{"compound": "single gas-phase pair of neutral Sb and Te atoms", "system": "lowest state found, head-on (180° c.m. scattering), c.m. energies", "method": "scalar-relativistic Hartree-Fock", "remark": "not checked against measurements", "apsis of the collision at 1 eV [angstrom]": 2.213, "apsis of the collision at 3 eV [angstrom]": 2.076, "apsis of the collision at 10 eV [angstrom]": 1.851, "apsis of the collision at 30 eV [angstrom]": 1.590, "apsis of the collision at 100 eV [angstrom]": 1.275, "apsis of the collision at 300 eV [angstrom]": 1.013}
{"compound": "single gas-phase pair of neutral Ar and Rb atoms", "system": "lowest state found, head-on (180° c.m. scattering), c.m. energies", "method": "scalar-relativistic LDA", "remark": "not checked against measurements", "apsis of the collision at 1 eV [angstrom]": 2.417, "apsis of the collision at 3 eV [angstrom]": 2.131, "apsis of the collision at 10 eV [angstrom]": 1.788, "apsis of the collision at 30 eV [angstrom]": 1.449, "apsis of the collision at 100 eV [angstrom]": 1.083, "apsis of the collision at 300 eV [angstrom]": 0.800}
{"compound": "single gas-phase pair of neutral Cl and W atoms", "system": "lowest state found, head-on (180° c.m. scattering), c.m. energies", "method": "scalar-relativistic MP2", "remark": "not checked against measurements", "apsis of the collision at 300 eV [angstrom]": 0.824, "apsis of the collision at 1000 eV [angstrom]": 0.589, "apsis of the collision at 3000 eV [angstrom]": 0.4173}
{"compound": "an isolated pair of neutral H and Rh atoms", "system": "lowest electronic state found, head-on collision, by centre-of-mass energy", "method": "scalar-relativistic r²SCAN", "remark": "not checked against measurements", "apsis of the collision at 1000 eV [angstrom]": 0.1904, "apsis of the collision at 3000 eV [angstrom]": 0.1021}
{"compound": "single gas-phase pair of neutral S and Fe atoms", "system": "lowest state found, head-on (180° c.m. scattering), c.m. energies", "method": "scalar-relativistic LDA", "remark": "not checked against measurements", "apsis of the collision at 1000 eV [angstrom]": 0.4663, "apsis of the collision at 3000 eV [angstrom]": 0.3112}
{"compound": "single gas-phase pair of neutral Cu and Y atoms", "system": "lowest state found, head-on (180° c.m. scattering), c.m. energies", "method": "scalar-relativistic CCSD(T)", "remark": "not checked against measurements; less sure, as one determinant describes the pair poorly", "apsis of the collision at 3 eV [angstrom]": 1.763, "apsis of the collision at 10 eV [angstrom]": 1.526, "apsis of the collision at 30 eV [angstrom]": 1.288, "apsis of the collision at 100 eV [angstrom]": 1.027, "apsis of the collision at 300 eV [angstrom]": 0.807}
{"compound": "single gas-phase pair of neutral Sr and Pt atoms", "system": "lowest state found, head-on (180° c.m. scattering), c.m. energies", "method": "scalar-relativistic r²SCAN", "remark": "not checked against measurements", "apsis of the collision at 300 eV [angstrom]": 0.952, "apsis of the collision at 1000 eV [angstrom]": 0.712, "apsis of the collision at 3000 eV [angstrom]": 0.521}
{"compound": "single gas-phase pair of neutral B and Al atoms", "system": "lowest state found, head-on (180° c.m. scattering), c.m. energies", "method": "scalar-relativistic r²SCAN", "remark": "not checked against measurements", "apsis of the collision at 1000 eV [angstrom]": 0.2587, "apsis of the collision at 3000 eV [angstrom]": 0.1388}
{"compound": "single gas-phase pair of neutral Sr and Ba atoms", "system": "lowest state found, head-on (180° c.m. scattering), c.m. energies", "method": "scalar-relativistic PBE0", "remark": "not checked against measurements", "apsis of the collision at 1 eV [angstrom]": 2.866, "apsis of the collision at 3 eV [angstrom]": 2.404, "apsis of the collision at 10 eV [angstrom]": 1.999, "apsis of the collision at 30 eV [angstrom]": 1.652, "apsis of the collision at 100 eV [angstrom]": 1.287, "apsis of the collision at 300 eV [angstrom]": 0.977}
{"compound": "single gas-phase pair of neutral Br and Kr atoms", "system": "lowest state found, head-on (180° c.m. scattering), c.m. energies", "method": "scalar-relativistic r²SCAN", "remark": "not checked against measurements", "apsis of the collision at 1 eV [angstrom]": 2.372, "apsis of the collision at 3 eV [angstrom]": 2.109, "apsis of the collision at 10 eV [angstrom]": 1.781, "apsis of the collision at 30 eV [angstrom]": 1.460, "apsis of the collision at 100 eV [angstrom]": 1.137, "apsis of the collision at 300 eV [angstrom]": 0.859}
{"compound": "single gas-phase pair of neutral Li and As atoms", "system": "lowest state found, head-on (180° c.m. scattering), c.m. energies", "method": "scalar-relativistic CCSD(T)", "remark": "not checked against measurements", "apsis of the collision at 1 eV [angstrom]": 1.698, "apsis of the collision at 3 eV [angstrom]": 1.531, "apsis of the collision at 10 eV [angstrom]": 1.207, "apsis of the collision at 30 eV [angstrom]": 0.915, "apsis of the collision at 100 eV [angstrom]": 0.659, "apsis of the collision at 300 eV [angstrom]": 0.4582}
{"compound": "single gas-phase pair of neutral O and La atoms", "system": "lowest state found, head-on (180° c.m. scattering), c.m. energies", "method": "scalar-relativistic LDA", "remark": "not checked against measurements; the basis may hold a barely bound electron too tightly", "apsis of the collision at 3000 eV [angstrom]": 0.3118}
{"compound": "an isolated pair of neutral Mg and Te atoms", "system": "lowest electronic state found, head-on collision, by centre-of-mass energy", "method": "scalar-relativistic MP2", "remark": "not checked against measurements; the basis may hold a barely bound electron too tightly", "apsis of the collision at 3000 eV [angstrom]": 0.3571}
{"compound": "single gas-phase pair of neutral He and Ga atoms", "system": "lowest state found, head-on (180° c.m. scattering), c.m. energies", "method": "scalar-relativistic MP2", "remark": "not checked against measurements", "apsis of the collision at 1 eV [angstrom]": 1.744, "apsis of the collision at 3 eV [angstrom]": 1.388, "apsis of the collision at 10 eV [angstrom]": 1.062, "apsis of the collision at 30 eV [angstrom]": 0.816, "apsis of the collision at 100 eV [angstrom]": 0.569, "apsis of the collision at 300 eV [angstrom]": 0.3749}
{"compound": "single gas-phase pair of neutral Sc and Ir atoms", "system": "lowest state found, head-on (180° c.m. scattering), c.m. energies", "method": "scalar-relativistic r²SCAN", "remark": "not checked against measurements; lacks spin-orbit coupling, which matters here", "apsis of the collision at 1 eV [angstrom]": 1.556, "apsis of the collision at 3 eV [angstrom]": 1.517, "apsis of the collision at 10 eV [angstrom]": 1.419, "apsis of the collision at 30 eV [angstrom]": 1.270, "apsis of the collision at 100 eV [angstrom]": 1.055}
{"compound": "single gas-phase pair of neutral Sc and Bi atoms", "system": "lowest state found, head-on (180° c.m. scattering), c.m. energies", "method": "scalar-relativistic PBE0", "remark": "not checked against measurements; lacks spin-orbit coupling, which matters here", "apsis of the collision at 1 eV [angstrom]": 2.080, "apsis of the collision at 3 eV [angstrom]": 1.971, "apsis of the collision at 10 eV [angstrom]": 1.761, "apsis of the collision at 30 eV [angstrom]": 1.494, "apsis of the collision at 100 eV [angstrom]": 1.180}
{"compound": "single gas-phase pair of neutral Ar and Ge atoms", "system": "lowest state found, head-on (180° c.m. scattering), c.m. energies", "method": "scalar-relativistic CCSD(T)", "remark": "not checked against measurements", "apsis of the collision at 1000 eV [angstrom]": 0.519}
{"compound": "single gas-phase pair of neutral F and K atoms", "system": "lowest state found, head-on (180° c.m. scattering), c.m. energies", "method": "scalar-relativistic ωB97M-V", "remark": "not checked against measurements", "apsis of the collision at 1 eV [angstrom]": 1.477, "apsis of the collision at 3 eV [angstrom]": 1.412, "apsis of the collision at 10 eV [angstrom]": 1.249, "apsis of the collision at 30 eV [angstrom]": 1.011, "apsis of the collision at 100 eV [angstrom]": 0.767, "apsis of the collision at 300 eV [angstrom]": 0.575}
{"compound": "single gas-phase pair of neutral Ti and Pd atoms", "system": "lowest state found, head-on (180° c.m. scattering), c.m. energies", "method": "scalar-relativistic PBE0", "remark": "not checked against measurements", "apsis of the collision at 1 eV [angstrom]": 1.697, "apsis of the collision at 3 eV [angstrom]": 1.611, "apsis of the collision at 10 eV [angstrom]": 1.453, "apsis of the collision at 30 eV [angstrom]": 1.263, "apsis of the collision at 100 eV [angstrom]": 1.023, "apsis of the collision at 300 eV [angstrom]": 0.806}
{"compound": "single gas-phase pair of neutral As and Te atoms", "system": "lowest state found, head-on (180° c.m. scattering), c.m. energies", "method": "scalar-relativistic PBE0", "remark": "not checked against measurements", "apsis of the collision at 1000 eV [angstrom]": 0.665, "apsis of the collision at 3000 eV [angstrom]": 0.470}
{"compound": "an isolated pair of neutral P and Pb atoms", "system": "lowest electronic state found, head-on collision, by centre-of-mass energy", "method": "scalar-relativistic MP2", "remark": "not checked against measurements", "apsis of the collision at 300 eV [angstrom]": 0.846, "apsis of the collision at 1000 eV [angstrom]": 0.604}
{"compound": "single gas-phase pair of neutral Fe and La atoms", "system": "lowest state found, head-on (180° c.m. scattering), c.m. energies", "method": "scalar-relativistic MP2", "remark": "not checked against measurements; far from CCSD(T), as second order isn't enough", "apsis of the collision at 30 eV [angstrom]": 1.264}
{"compound": "single gas-phase pair of neutral F and Ge atoms", "system": "lowest state found, head-on (180° c.m. scattering), c.m. energies", "method": "scalar-relativistic MP2", "remark": "not checked against measurements", "apsis of the collision at 1 eV [angstrom]": 1.301, "apsis of the collision at 3 eV [angstrom]": 1.261, "apsis of the collision at 10 eV [angstrom]": 1.167, "apsis of the collision at 30 eV [angstrom]": 1.028, "apsis of the collision at 100 eV [angstrom]": 0.829, "apsis of the collision at 300 eV [angstrom]": 0.615}
{"compound": "single gas-phase pair of neutral O and Rb atoms", "system": "lowest state found, head-on (180° c.m. scattering), c.m. energies", "method": "scalar-relativistic CCSD(T)", "remark": "not checked against measurements", "apsis of the collision at 1000 eV [angstrom]": 0.4241, "apsis of the collision at 3000 eV [angstrom]": 0.2747}